We ran DFT (PBEsol) on Mg8Ru3RhIr2Au2 (Pm) and found that its energy of mixing from Mg4Rh2IrAu and Mg4Ru2IrAu in the R-3m structure is 0.196 meV/atom.
We ran mBEEF on Au2Ir2Rh3RuMg8 (Pm) (remark: doubtful: it includes the strain energy of another functional's geometry) and found that its energy of mixing from Mg4Rh2IrAu and Mg4Ru2IrAu in the R-3m structure is -0.242 meV/atom.